- BaEu4Y4 (I4/mmm): DFT-LDA D(E) averaged from about 0.2 eV below to about 0.2 eV above E_F 1.707 states/eV per atom, spin polarization near E_F 15.59 %, highest spin moment of any atom 6.823 Bohr magnetons
- K2CaCl4 (I4/mmm): TPSS calculated minimum direct energy gap 5.310 eV